Calculated properties

Formula	Case	Method	Remark	Result
a free-standing (110) film of 8 cation layers cut from polar orthorhombic (Pca21) HfO2	polar axis c, with 1 × (O replaced by 2 F) on each face per 36 Å² cell	r²SCAN+rVV10	the same calculation in HSE06 missed its lab check; the k-mesh can miss a band edge	bulk-referenced ionization potential (average of the two surfaces) 8.39 eV
Pca2_1 Hf0.5Zr0.5O2 (111) slab in vacuum (5 cation layers)	c as the polar axis, Hf layers alternating with Zr layers, 45 Å² surface cell with 1 H2O added to each side and 1 H⁺ removed from the positive side and placed on the negative side	r²SCAN+rVV10	the same calculation in HSE06 missed its lab check; sensitive to the arrangement of H; the k-mesh can miss a band edge	bulk-referenced ionization potential of the positively polarized surface 6.97 eV; ionisation potential from the bulk valence band maximum at the negatively polarised face 6.29 eV
a free-standing (011) film of 8 cation layers cut from monoclinic (P21/c) ZrO2	at -1.5% biaxial strain, bare	HSE06 on r²SCAN+rVV10 geometries	this method missed its lab check; the k-mesh can miss a band edge	bulk-referenced ionization potential (average of the two surfaces) 7.97 eV